Calculated properties

[HSE06 on r2SCAN geometries] a-In–Ga–Zn–O with cation ratio In:Ga:Zn = 4:1:1, In atom (bonded to 6 O at 2.10 to 2.25 Å), undefected host, quenched structure no. 6 (remark: such values missed their lab check, which had only other elements; a learned potential made the glass): ¹¹⁵In quadrupole coupling C_Q (eQV_zz/h) = 110 MHz
[RPBE on r2SCAN geometries] Ta2C (P-3m1), point defect Cr_Ta: Cr magnetic moment = 1.18 μB
[HSE06 hybrid DFT] α-quartz GeO2, point defect Ti_Ge, charge +1, spin 1/2, about C1 symmetry, nucleus: Ge with 4 O at 1.73 to 1.76 Å, 4.22 Å from the atom with the most spin (remark: a lower, rearranged state exists; the isotropic part lacks core polarization): isotropic component of the germanium-73 hyperfine tensor = 1.62 MHz, b(⁷³Ge) (hyperfine tensor with A∥ = a + 2b) = -0.04 MHz
[r2SCAN meta-GGA] Ni2Al3 (P-3m1), Li on Al's site, the lowest of the inequivalent sites, rich limits set by the pure elements or spontaneous vacancies, ignoring other compounds (remark: not checked against measurements): Li impurity formation energy in the Ni-rich limit, referenced to bulk Li = 0.44 eV, Li impurity formation energy in the Al-rich limit, referenced to bulk Li = 1.50 eV
[HSE06 hybrid DFT] interstitial O near the interfaces of Hf0.5Zr0.5O2 over SiO2 on Si(001), 2.8 Å into the amorphous Hf0.5Zr0.5O2 from interface 2, the first interface of SiO2 with Hf0.5Zr0.5O2, bonded to 2 Hf + 1 Zr at charge -2 (remark: one site in one model; the defect moves or rebonds away from this site): total spin magnetisation in charge state -2 = 0.00 μB, nearest-neighbor distance of the O atom, to Hf, charge state -2 = 1.993 angstrom, IAO charge of the O atom, charge state -2 = -0.77 e
[HSE06 on r2SCAN geometries] a-In–Ga–Zn–O with cation ratio In:Ga:Zn = 3:1:2, H atom (neighbours Zn at 1.67 Å (which has 3 O), In at 1.96 Å (5 O); nearest O at 2.42 and 2.65 Å) at an O vacancy holding one H (charge -1; as H on metal; the missing O was bonded to 1 In and 2 Zn; nearest metals Zn at 1.8 Å, In at 1.9 Å, Zn at 1.9 Å, In at 3.1 Å and Ga at 3.5 Å) (remark: such values missed their lab check, which had only other elements; a learned potential made the glass; it may ionize in a larger cell; metals trap two of the electrons, and in HSE06 such forms are almost never as stable as charge +1; the sign means little, as η is near 1): NQCC C_Q for ²H = 0.041 MHz, asymmetry parameter of the nuclear quadrupole interaction = 0.85
[r2SCAN meta-GGA] wurtzite GaN (P63mc), Cd_Ga-O_N, charge 0, atom: Cd with 3 N at 2.16 Å and 1 O at 2.28 Å, part of the defect: ground-state q_Bader(Cd) = 1.01 e
[rev-vdW-DF2] bare ruthenium (0001) substrate, band of the W-F stretch of F bonded to W (one mode per cell) at the reacting site before the step WF5* → WF4* + F* (earlier: WF6 dissociates at its bond to F), lateral cell size 1.0 nm²: ⟨d⟩ of the stretching bonds = 1.861 angstrom
[HSE06 ΔSCF on r2SCAN+rVV10 geometries] HfO2(001) (monoclinic, fluorinated, bridging F: 7.6 nm⁻²), F atom (in C4F5; bonded to C; one of 4 alike) of reacted hexafluorobutadiene (split into C4F5 (on Hf and O) and F (on Hf)), surface coverage 0.95 nm⁻² (remark: not checked against measurements; one of several forms of this termination; the surface is metastable, as it has a lower form; other products may be lower): F 1s CLS relative to the F atom bonded to C in gas-phase C4F6, d(F–C) 1.31 Å = -0.86 eV
[HSE06 (partly with r2SCAN force constants) + T-matrix and Boltzmann transport] cubic ZnTe, point defect H_i, charge -1, defect conc. 1E20 cm-3, w/o free-carrier scattering (remark: the same calculation in r2SCAN missed its lab check on dopants that give free carriers; the defect's scattering is probably a little low; rough, as an atom is too loosely held to be harmonic): lattice thermal conductivity at 300 K with a boundary scattering length of 20 nm = 2.18 W/(m·K), lattice thermal conductivity at 300 K with a boundary scattering length of 100 nm = 3.72 W/(m·K), lattice thermal conductivity at 300 K with a boundary scattering length of 1000 nm = 5.42 W/(m·K)
[LAK on r2SCAN geometries] amorphous In-Ga-Zn oxide (In:Ga:Zn = 1:4:1), Ga atom (bonded to 4 O; 3.48 Å from the defect) (the higher in coupling of 2 such) at an O vacancy (charge +2; the missing O was bonded to 3 Ga; nearest metals Ga at 2.4 Å, Ga at 2.7 Å, Ga at 2.9 Å, Ga at 3.3 Å and Ga at 3.5 Å) (remark: such values missed their lab check; a learned potential made the glass): ⁷¹Ga quadrupolar coupling constant C_Q = 22.2 MHz
[r2SCAN meta-GGA] ruthenium at the coincidence-lattice interface between the (111) face of Rh and the (0001) face of Ti, solute replacing Rh at its most open site, area per solute 1.00 nm², 16:13 surface unit-cell matching, misorientation 13.9°, Ti ε = 1.6% / 1.6% (remark: not checked against measurements; an idealized interface, with no sites tried inside the Ti; a lower structure may exist): dopant or impurity segregation energy, bulk Rh substitutional site as zero (negative if trapped) = 0.37 eV
[HSE06 on r2SCAN geometries] amorphous In-Ga oxide (In:Ga = 1:2), O atom (bonded to 1 In and 2 Ga at 1.84 to 2.20 Å), defect-free, quenched sample 7 (remark: such values missed their lab check; a learned potential made the glass): C_Q (e²qQ/h) of ¹⁷O = -4.47 MHz
[ωB97X-D3(BJ)] the gas-phase protolysis Sn(CH3)I3 + HI → SnI4 + CH4: entropy of reaction at 298 K and 1 bar = -29.7 J/(mol K), zero-point energy correction to the reaction enthalpy = 9.5 kJ/mol
[RPBE-D3//r2SCAN+rVV10] NO on the unhydroxylated clean wz-ZnO(10-10) surface, non-dissociative adsorption, θ = 0.75 nm⁻² (remark: not checked against measurements): electronic adsorption energy ΔE_ads, exothermic negative = -0.49 eV
[r2SCAN+rVV10 + transition-state theory with a kT/h prefactor] vacant O site near the interface of SiO2 on both polar faces of GaN, 2.8 Å into the amorphous SiO2 from interface 2, the N face, (000-1), of GaN against SiO2, total charge 0, reaction: Si-Si + H2 → Si-H + H-Si (remark: one path at one site in one model; not checked against measurements): log10(kf/s⁻¹) with zero-point energy correction at 125 °C = -1.7, log10(kf/s⁻¹) with zero-point energy correction at 400 °C = 4.5, log10 k_−1 (k_−1 in s⁻¹, reverse step, ZPE-corrected) at 125 °C = -20.7, log10 k_−1 (k_−1 in s⁻¹, reverse step, ZPE-corrected) at 400 °C = -6.7
[LAK on r2SCAN geometries] Ge-doped anatase TiO2 (I41/amd) with 1.56% of the Ti sites substituted (4.6×10²⁰ cm⁻³), periodically doped with neutral impurities, r2SCAN cell parameters from before doping, excluding SOC (remark: not checked against measurements): number of delocalized host-band carriers per dopant atom = 0.00
[r2SCAN+rVV10] otherwise H-covered diamond(111), reaction Br* + H* → HBr(g) (recombinative desorption) at two neighbouring top atoms (C-Br and C-H), 0.88 nm² cell (remark: not checked against measurements; a structure isn't fully relaxed): reaction energy to the separated products = 3.58 eV
[r2SCAN on HSE06 geometries] theta-Al2O3 (C2/m), Si on Al's site next to a vacancy of O, charge 0, spin 1/2, on the Al site with 4 O at a mean 1.77 Å and the O site with 3 Al at a mean 1.79 Å, about C1 symmetry, nucleus: Al with 5 O at 1.87 to 2.04 Å, with the most spin (remark: the isotropic part lacks core polarization): isotropic component of the aluminum-27 hyperfine interaction = 543 MHz, ²⁷Al dipolar hyperfine coupling b (A∥ = a_iso + 2b) = 23.2 MHz
[r2SCAN on HSE06 geometries] periclase (MgO), Al_Mg-Ti_Mg, charge 0, spin 3/2, about C2v symmetry, nucleus: O with 1 Al at 1.99 Å and 5 Mg at 2.09 to 2.22 Å, 4.63 Å from the atom with the most spin, mean of 2 alike: CQ(¹⁷O) = -1.62 MHz, atomic spin population (Voronoi partitioning) = 0.003 electrons
[CCSD(T)//ωB97X-D3(BJ)] gas-phase dissociation Nb(vinyl)Cl4 → Nb(vinyl)Cl3 + Cl (remark: not checked against measurements; some of this molecule's thresholds have a large triples correction): bond dissociation energy D_0 = 3.13 eV
[HSE06 hybrid DFT] zinc-blende SiGe (F-43m), interstitial Mn, an ordered alloy, charge +2, spin 5/2, about Td symmetry, nucleus: Ge with 4 Si at 2.40 Å, 4.91 Å from the atom with the most spin, mean of 4 alike (remark: the isotropic part lacks core polarization): ⁷³Ge principal hyperfine coupling constant of smallest magnitude = -0.61 MHz, intermediate-magnitude principal value of the ⁷³Ge hyperfine tensor = -0.61 MHz, principal component of A(⁷³Ge) with the largest absolute value = -1.41 MHz
[harmonic transition-state theory on rev-vdW-DF2] the reaction Cu(CF3C(O)CC(CF3)O)(vtms)* → Cu(vtms)* + CF3C(O)CC(CF3)O* on Al/Cu-terminated θ-CuAl2(101), vtms: vinyltrimethylsilane, SiC5H12 (remark: this method missed its lab check on barriers; the saddle has no imaginary mode on a rigid slab): log10 kb (s⁻¹ per site, unit coverages) at 300 °C = 6.8
[HSE06 hybrid DFT] cubic BAs, point defect Ti_B, charge-state-specific ground-state geometry (remark: not checked against measurements): change in charged-state formation energy at EF = VBM, q = -1, hydrostatic ΔV/V = -1.5% = 286 meV, change in charged-state formation energy at EF = VBM, q = -1, hydrostatic ΔV/V = +1.5% = -280 meV, change in defect formation energy at -2% biaxial strain in the (001) plane, most favorable orientation, charge state -1, Fermi level at the VBM = 441 meV, change in defect formation energy at +2% biaxial strain in the (001) plane, most favorable orientation, charge state -1, Fermi level at the VBM = -784 meV, strain-induced shift in formation energy for the lowest-energy defect orientation, uniaxial stress along [110], -1% strain, q = -1, EF = E_VBM = 65 meV, strain-induced shift in formation energy for the lowest-energy defect orientation, uniaxial stress along [110], +1% strain, q = -1, EF = E_VBM = -193 meV
[PBE0-D3(BJ)/SMD//B3LYP-D4] the aqueous cleavage of the Si-Ge bond of SiH2(GeH3)-GeH3 (a cluster model of SiGe) by HF2⁻, no further explicit waters, etchant at 1 mol/L, associative path (remark: this method missed its lab check; with so few waters the separated reactants lie too high, so the etchant seems too reactive): free energy of the product complex with respect to the isolated reactants at 25 °C = -37.5 kJ/mol
[HSE06 hybrid DFT] O vacancy near the interface of SiO2 on a Si0.75Ge0.25(110) layer strained to the Si lattice, 4.3 Å deep in the a-SiO2 layer measured from interface 1, bonded to 2 Si (remark: one site in one model; this method missed its lab check): 29Si isotropic hyperfine interaction at the main spin-bearing atom, charge state +1 = -1207.0 MHz
[r2SCAN+rVV10 on rescaled rev-vdW-DF2 geometries] subsurface N migration toward the (110) surface of W, N overlayer of areal density 10.5 nm⁻² (6 atoms per cell), most weakly held atom rising from its optimal site 2.15 to 4.3 Å beneath the surface to its optimal site no more than 2.15 Å beneath it, remainder left adsorbed (remark: not checked against measurements): overall energy barrier without zero-point correction = 1.35 eV
[RPBE ΔSCF on r2SCAN+rVV10 geometries] NH-terminated TiN(111) (1 ML of NH on the sites of the next N layer), C atom (bonded to 3 F and C; C-F 1.34 to 1.37 Å, C-C 1.49 Å) of intact adsorbed hexafluoroacetylacetone (enol), surface coverage 1.08 nm⁻² (remark: not checked against measurements; an idealized termination; a bond of the surface opens): core-level C 1s binding-energy shift (relative to C bonded to 3 F and C in gaseous Hhfac, 1.32, 1.34, 1.35 and 1.54 Å from its heavy neighbours, after adding the adsorbate-free surface's work function) = -3.84 eV
[r2SCAN+rVV10] pristine monoclinic ZrO2(-111), surface O atom (bonded to 3 Zr, and to Si of the adsorbate; 0.5 Å below the adsorbate-free surface's top heavy atom) beside intact adsorbed SiH2(NHtBu)2, surface coverage 0.75 nm⁻²: smallest bonded O–Zr distance = 2.22 angstrom, length of the longest oxygen–zirconium bond = 2.39 angstrom, d(O–Si_ads) = 1.73 angstrom
[r2SCAN meta-GGA] am-Ga2O3, O atom (bonded to 3 Ga; 2.66 Å from the defect) at an O vacancy holding one H (charge -1; as H on metal; the missing O was bonded to 3 Ga; nearest metals Ga at 1.7 Å, Ga at 1.9 Å, Ga at 2.1 Å, Ga at 3.1 Å and Ga at 3.3 Å) (remark: not checked against measurements; a learned potential made the glass; metals trap two of the electrons; includes a lasting rearrangement of the glass; without the cell's charged background, about 0.2 eV higher per unit of positive charge; with the core hole its sign may differ): initial-state contribution to the O 1s binding energy shift from the average over O atoms in the defect-free film = -0.12 eV, initial-state O 1s core-level binding energy shift relative to the same atom in the defect-free structure = 0.12 eV
[r2SCAN meta-GGA] BaTiO3 (P4mm), tetragonal perovskite phase, stretched along [111] under uniaxial stress (remark: in r2SCAN the structure is unstable, or nearly so, even before it's strained; the structure may change to another form before the highest stress): lateral strain in the [1-10] direction at 8.4% elongation = 2.1 %, lateral strain in the [1-10] direction at 8.8% elongation = 2.4 %, lateral strain in the [1-10] direction at 10% elongation = 3.0 %, lateral strain in the [1-10] direction at 11.2% elongation = 3.5 %, lateral strain in the [1-10] direction at 11.9% elongation = 3.8 %, lateral strain in the [1-10] direction at 12.5% elongation = 4.2 %
[PBEsol on r2SCAN geometries] RhAl (Pm-3m), Rh migration by the vacancy mechanism, self-diffusion, rich limits set by the pure elements or spontaneous vacancies, ignoring other compounds (remark: the same calculation in r2SCAN missed its lab check; diffusion in real samples may be far faster): activation energy for diffusion including vacancy formation in the rhodium-rich limit = 5.45 eV, activation energy for diffusion including vacancy formation in the aluminum-rich limit = 3.51 eV